## titanium ditelluride [P6<sub>3</sub>mc, no. 186]
rev-vdW-DF2 results
formation energy: -0.71 eV per atom
measured: TiTe2 (P-3m1): formation enthalpy = -50.9 kcal/mol, or -0.736 eV/atom

## ScZrP<sub>2</sub> [P4/mmm, no. 123]
OFR2 results
formation energy: -1.55 eV per atom

## Ba<sub>6</sub>IrO [P-31m, no. 162]
HSE06 results
formation energy: -0.68 eV per atom

## PtFe<sub>5</sub> [C2/m, no. 12], ferromagnetic
PBEsol results
formation energy: -0.03 eV per atom

## SrBi<sub>2</sub>S<sub>4</sub> [R3m, no. 160], R3m site ordering, fraction of unlike pairs = 10%
LDA results
remark: doubtful: it includes the strain energy of another functional's geometry
formation energy: -1.01 eV per atom

## YZnIn [C2/m, no. 12]
HSE06 results
remark: doubtful: it includes the strain energy of another functional's geometry
formation energy: -0.52 eV per atom

## CaLaAg [I4mm, no. 107]
HSE06 results
remark: doubtful: it includes the strain energy of another functional's geometry
formation energy: -0.12 eV per atom

## TlCu<sub>7</sub>O<sub>4</sub> [C2/m, no. 12]
SevenNet-l3i5 (machine-learned potential) results
remark: doubtful: it relaxed to a cell whose proportions differ from the given one's by over 8%
formation energy: -0.45 eV per atom

## Ag<sub>2</sub>CdPbS<sub>3</sub>Te [Cm, no. 8]
r²SCAN results
formation energy: -0.30 eV per atom

## PtAu<sub>4</sub>Zn<sub>4</sub> [I4/mmm, no. 139]
PET-MAD-S 1.6 (machine-learned potential) results
formation energy: -0.26 eV per atom

## CaMgTeSO8 [P3m1]
PBEsol results
formation energy: -1.82 eV per atom

## Nb<sub>2</sub>W<sub>5</sub> [R-3m, no. 166]
MACE-MPA-0 (machine-learned potential) results
formation energy: -0.06 eV per atom

## Cu<sub>5</sub>Zn<sub>4</sub>In [P4/mmm, no. 123]
r2SCAN-L results
remark: doubtful: it includes the strain energy of another functional's geometry
formation energy: -0.04 eV per atom

## La6MoO12 [R-3]
r²SCAN results
formation energy: -3.51 eV per atom

## Ti2Ru6C [Fm-3m]
r²SCAN results
formation energy: -0.32 eV per atom

## ZnScAlTe<sub>4</sub> [I-4, no. 82]
PET-OMAD-S (machine-learned potential) results
formation energy: -0.54 eV per atom

## Ti2CrIr2NiIn2 [P-4m2]
BEEF-vdW results
formation energy: -0.33 eV per atom

## Zr<sub>4</sub>N [Cmce, no. 64]
LDA results
remark: doubtful: it includes the strain energy of another functional's geometry
formation energy: -0.98 eV per atom

## aluminum arsenate [C2, no. 5]
MACE-MPA-0 (machine-learned potential) results
formation energy: -2.01 eV per atom
measured: AlAsO4 (P3121): formation enthalpy = -1431.1 kJ/mol (298.15 K)

## Pb2Cd4Se3Te3 [Cm]
r²SCAN results
remark: doubtful: it includes the strain energy of another functional's geometry
formation energy: -0.50 eV per atom

## K3NbSe2Te2 [Fmm2]
PBEsol results
formation energy: -0.90 eV per atom

## WCrPt<sub>6</sub> [Pmm2, no. 25]
r²SCAN results
formation energy: -0.28 eV per atom

## ordered Mg<sub>0.75</sub>Zn<sub>0.25</sub>S<sub>0.5</sub>Se<sub>0.5</sub> [P3m1, no. 156]
r²SCAN results
formation energy: -1.37 eV per atom

## NaSnPO5 [C2/c]
LDA results
remark: doubtful: it includes the strain energy of another functional's geometry
formation energy: -2.35 eV per atom